Simulation summary

formula & space group & theory & formation energy [eV/atom] \\
\hline
ScTaAg & P4/nmm & AM05 & -0.10 \\